First-principles data

Rb2CdF4 [I4/mmm] (under biaxial strain of +1.6% in the (001) plane, other dimensions fixed) was studied in vdW-DF3-opt1, where its calculated direct gap E_g,dir equals 4.653 eV.

P4Se3 [Pnma] (in the As4Se3 lattice) was studied in HSE06+D3(BJ), where its calculated direct gap E_g,dir equals 2.371 eV.

Within DFT (r2SCAN), ZnInGaS4 [I-4] (on the lattice of ZnInGaSe4) is found to have a calculated direct gap E_g,dir of 1.726 eV.

AlGa2PAs2 [I-4m2] ([100] axis strained uniaxially by +2%) was studied in hybrid DFT (HSE06), where its calculated direct gap E_g,dir equals 2.038 eV.

In3Al2Sb2As3 [R3m] (-1% uniaxial strain along [1-100]) was studied in hybrid DFT (HSE06), where its calculated direct gap E_g,dir equals 0.186 eV, its E(ε) − E(0) equals 0.826 meV/atom and its stress along the uniaxial loading direction (positive for tension) equals -0.871 GPa.

GaPOS3 [P1] ([001] axis strained uniaxially by -2.4%) was studied in DD-r2SCANH, where its calculated direct gap E_g,dir equals 5.024 eV.

Within Hartree-Fock, Ag2HgCl2Br2 [C2] (remark: doubtful: it relaxed to a cell whose proportions differ from the given one's by over 8%) is found to have a calculated direct gap E_g,dir of 9.762 eV.

Li2Zn2AsP [Cm] ([100] axis strained uniaxially by +1.2%) was studied in EV93, where its calculated direct gap E_g,dir equals 1.362 eV.

Within DFT-PBEsol, Y2BiSbTe6 [Pm] is found to have a calculated direct gap E_g,dir of 0.448 eV.

Within M06-2X, YAlPAs [P3m1] is found to have a calculated direct gap E_g,dir of 3.943 eV.

ordered In0.5Al0.5N [R-3m] (under biaxial strain of +2.4% in the (0001) plane) was studied in hybrid DFT (HSE06), where its calculated direct gap E_g,dir equals 3.075 eV. When In0.5Al0.5N (alloy, wurtzite, P63mc) is measured, the optical gap is 2.56 eV (film, sputtered on sapphire, degenerate n-type 10^20-10^21 cm-3, Burstein-Moss shifted).

AcRhH6 [R-3m] (under biaxial strain of -3% in the (0001) plane, other dimensions fixed) was studied in DFT-PBEsol, where its calculated direct gap E_g,dir equals 1.941 eV.